ordered In0.25Ga0.75S (P3m1) / GGA-PBE / calculated maximum gap around the Fermi energy 1.242 eV / calculated E_LUMO − E_HOMO 1.242 eV
Ba2AgSb(110) surface (Fm-3m), 14.8 Å thick layer / GGA-PBE / CBM depth below vacuum 2.68 eV
ordered Ga0.25Sc0.75N (Pmmm) / GGA-PBE / calculated maximum gap around the Fermi energy 0.460 eV / calculated E_LUMO − E_HOMO 0.460 eV
MoSeS (C2/m), 2D slab, layer count 1 / LDA / directional harmonic mean hole mass ⟨1/m_h*⟩⁻¹ 0.597 m0
RhCoAs(010) surface (Pnma), 3.8 Å thick layer / GGA-PBE / surface formation energy 1.41 J m-2
ordered PtGe0.125Si0.875 (Pm), arsenic atom occupying a silicon lattice site (site 1 of 5), dopant: As, 14.3% / GGA-PBEsol / density of electronic states g(E) within roughly 0.4 eV on either side of the Fermi level 0.290 states/eV per atom
rock-salt InN(110) surface, 11.7 Å thick layer / LDA / work function Φ 4.83 eV
ZnTe (P6222), bismuth atom occupying a tellurium lattice site, dopant: Bi, 16.7% / AM05+U / calculated E_LUMO − E_HOMO 0.000 eV
ordered Ta0.5Nb0.5ReSi4 (P-1) / GGA-PBE / density 8.684 g/cc / mean NN distance 2.634 Å / lattice constant a 4.576 Å / lattice parameter b 6.455 Å / c-axis lattice parameter 6.497 Å / mean bond length at the Nb site for 10-fold coordination 2.649 Å
AlAs, neutral arsenic-site vacancy, 32-atom supercell, As-rich conditions / SevenNet-0 (machine-learned potential) / formation enthalpy 3.27 eV
RuTe2, (010) slab, thickness ≈ 13 Å / GGA-PBE / work function Φ 4.61 eV
Ag2In3, (0001) slab, thickness ≈ 12 Å / GGA-PBEsol (remark: doubtful) / density of electronic states g(E) within roughly 0.2 eV on either side of the Fermi level 0.511 states/eV per atom
NiSi(010) surface (Pmmn), 11.5 Å thick layer / r²SCAN / work function Φ 4.97 eV; vs experiment: NiSi (Pnma): work function 4.82 eV
ordered Ba0.5Sr0.25Ca0.25ZrO3 (I4/mmm) / GGA-PBE / density 5.404 g/cc / mean NN distance 2.257 Å / lattice constant a 5.930 Å / c-axis lattice parameter 16.77 Å / mean bond length at the Sr site for 12-fold coordination 2.934 Å / mean bond length at the Ca site for 12-fold coordination 2.926 Å
LiInO2 (P4/nmm), with +1.5% equibiaxial strain parallel to (001) in the ordered crystal's frame / PBE+D3(BJ) / lattice constant a 3.374 Å / c-axis lattice parameter 8.285 Å
Si6ON7 (Pm), close pair / GGA-PBEsol / lattice constant a 7.881 Å / lattice parameter b 5.815 Å / c-axis lattice parameter 7.632 Å / minimum distance between the two oxygen atoms 3.775 Å
MgCd2S3(010) surface (Imm2), 18.4 Å thick layer / r²SCAN / surface formation energy 0.49 J m-2
PtFe, (110) slab, t ≈ 8 Å, outermost Fe atoms replaced with Mn / GGA-PBEsol / work function Φ 4.82 eV
Cd3ZnTe3S (R3m) / Stillinger-Weber (force field) / volume per atom 30.0 A^3/atom
rock-salt TiC (Fm-3m), (110) surface, 12.3 Å film / GGA-PBE / work function Φ 3.91 eV; vs experiment: work function 3.7 eV ((110) face)
rock-salt ScN(001) surface (Fm-3m), 8.9 Å thick layer / PW91 / CBM depth below vacuum 3.21 eV
WVS4 (P-6m2), antimony atom occupying a tungsten lattice site, on 1 of 4 sublattice sites / vdW-DF-C09 / density of electronic states g(E) within roughly 0.4 eV on either side of the Fermi level 0.456 states/eV per atom / spin polarization near the Fermi level -13.70 % / total spin moment m_s of the cell 2.413 μ_B / largest atomic spin magnetic moment 0.657 μ_B
LaYPd5Zn5 (P3m1), aluminum atom occupying a zinc lattice site (site 3 of 3), on 1 of 15 sublattice sites / GGA-PBEsol / density of electronic states g(E) within roughly 0.4 eV on either side of the Fermi level 0.431 states/eV per atom
CdSe, (10-10) slab, thickness ≈ 15 Å / PBE0@PBE / ionization potential 6.60 eV